First-principles data

With r²SCAN, we obtain for CaAuP [P63/mmc] a shear modulus of 39 GPa and a Young's modulus of 101 GPa. With r2SCAN+U, we obtain for Ca2MoO4 [Pbca] a mean atomic volume of 13 Å^3/atom. Calculations on Mg3Nb2O8 [C2/m] with r2SCAN+rVV10 yield a net magnetic moment μ of 0.0 μB/atom. With r²SCAN, we obtain for Mn3Ga2Al [Cmmm] an enthalpy of formation of -0.3 eV/atom. Calculations on 1T-silicon ditelluride with optB86b-vdW yield a mean atomic volume of 28 Å^3/atom. With r2SCAN+rVV10, we obtain for tetragonal BaNi2As2 [I4/mmm] an enthalpy of formation of -0.8 eV/atom. Calculations on yttrium carbodiimide [R-3c] with r²SCAN yield an electron density-of-states effective mass of 5.16 m0, a m*_DOS,h of 12.07 m0, a minimum interband spacing to the next-higher band over near-edge electron states of 0.00 eV, an effective electron mass m_n* in the direction of lowest mass of 1.01 m0, a largest principal value of the conduction-band effective mass tensor of 2.47 m0 and an energy of the lowest opposite-spin conduction state above the conduction band minimum of 0.00 eV. Calculations on CaBi4S7 [C2/m] with r2SCAN+rVV10 yield a shear modulus of 24 GPa and a Young's modulus of 60 GPa. With PBEsol, we obtain for La5Sn2Bi2 [Cmce] a bulk modulus K of 53 GPa. With r2SCAN+DMFT at 600 K with a fixed double counting, we obtain for MnGa2 [P4/mmm] a relative resistivity variation (assumed scattering rate 1/τ → 0.1/τ) of 22 % and an electronic thermal conductivity κ_e in the paramagnetic state at 600 K from DMFT of 9.8 W m-1 K-1. Calculations on wurtz-stannite Cu2CdSiSe4 with HSE06 yield a highest principal lattice thermal conductivity at 300 K from the Peierls–Boltzmann equation with the HSE06 hybrid functional of 3.28 W m-1 K-1. Calculations on VSCl [Pmmn] with r²SCAN yield an enthalpy of formation of -1.4 eV/atom. With HSE06+D3, we obtain for SiSeS [P21/c] a net magnetic moment μ of 0.0 μB/atom. With Boltzmann equation in r2SCAN, we obtain for K3MnO3 [P21/c] a r2SCAN BTE coherent share of κ_lat at 300 K of 23.90 % and a mode-averaged phonon linewidth normalized by frequency at 300 K with the r2SCAN meta-GGA of 3.9 %. Calculations on TmPtGe2 [Immm] with r²SCAN (remark: 4f levels left out) yield a calculated band gap E_g of 0.0 eV. With r2SCAN with the coupling to phonons, we obtain for Sr2Pd7ZnP3 [I-4m2] a Sommerfeld coefficient γ (r2SCAN, SOC-corrected where applicable) of 16.23 mJ/(mol K²). When Rb2MoO4 (C2/m) is measured, the density is 3.877 g/cm³ (I, monoclinic, X-ray powder diffraction). With r2SCANh, we obtain for Rb2MoO4 [C2/m] a calculated E_g (direct) of 5.96 eV, a calculated E_gap with SO coupling of 5.82 eV, a crystal density of 3.89 g cm⁻³ and an energy relative to competing phases of -158 meV/atom. With r²SCAN, we obtain for HfMoP [P4/nmm] a crystal density of 9.83 g cm⁻³, an energy relative to competing phases of 320 meV/atom, a cohesive energy per atom of 5.84 eV/atom and an electronic DOS g(E_F) of 0.33 per eV per atom. With r2SCAN+rVV10, we obtain for the (301) surface of Pd3Ge [I4/mcm] a workfunction of 4.6 eV. Calculations on boron subphosphide [R-3m] with r²SCAN yield a net magnetic moment μ of 0.0 μB/atom. With r²SCAN, we obtain for a (100)-oriented xenotime-type lutetium arsenate surface an ionization potential (IP) of 7.9 eV. With ensemble Monte Carlo (on r2SCAN's valleys corrected by HSE06), we obtain for InGaS3 [Cmc21] a percentage fall in electron velocity from its maximum on doubling the field of 34 %, an electron peak velocity v_peak of 1.27 10⁷ cm/s, an E-field to attain 90% of max. electron velocity of 62 kV/cm, a Monte Carlo electron mobility along the field of 300 cm2/V·s, a threshold field E_th for peak electron velocity of 86 kV/cm and an ensemble-averaged electron energy at a field strength of 100 kV/cm of 0.195 eV. Calculations on Bi2ScS4Cl [C2/m] with r2SCAN+rVV10 yield a shear modulus of 30 GPa and a Young's modulus of 75 GPa. Calculations on Rb2V3O8 [P4bm] with Boltzmann equation in r2SCAN+U yield a wave-like tunneling fraction of the lattice thermal conductivity at 300 K from the Boltzmann transport equation with r2SCAN+U of 50.56 % and a mode-averaged phonon linewidth normalized by frequency at 300 K in r2SCAN with a Hubbard U correction of 7.0 %.